Simulation summary

crystal; symmetry; experimental value; method; remark; formation energy [eV per atom]
hexagonal SrPdO3; P6_3mc; -; LDA; doubtful: it includes the strain energy of another functional's geometry; -1.80
tetragonal Ag2LiAsSe4; I-4; -; HSE06; -; -0.38
hexagonal ZrZn2; P-62m; ZrZn2 (Fd-3m): formation enthalpy -148 kJ/mol (298 K); SCAN+rVV10; -; -0.37
tetragonal NbAg4; I4/m; -; HSE06; -; 0.39
trigonal IrPt2; P-3m1; -; r2SCAN; -; 0.06
CoPdPt2Ni4Ge2Si2; I4mm; -; r2SCAN+rVV10; -; -0.45
rhombohedral Hf2Pt3Al; R-3m; -; AM05; -; -0.96
hexagonal TaNb2N3; P6_3/mmc; -; HSE06; doubtful: it includes the strain energy of another functional's geometry; -1.24
hexagonal TiZn3; P6_3/mmc; -; MS2; doubtful: it includes the strain energy of another functional's geometry; -0.21
tetragonal V3Ta2NbC6; P4mm; -; SevenNet-0 (machine-learned potential); -; -0.51
cubic MoMn2Al; Fm-3m; -; RPA@PBEsol; doubtful: it includes the strain energy of another functional's geometry; -0.10
trigonal Y2ZnAl3; P3m1; -; r2SCAN; -; -0.55